First-principles data

- Ca5MgZn2 in I4/mcm: r2SCAN volume 32 Å3/atom
- Mg5InBi4 in C2/m: r²SCAN+rVV10 ε_2^inter(3 eV) 19, ε_2^inter(5 eV) 6.4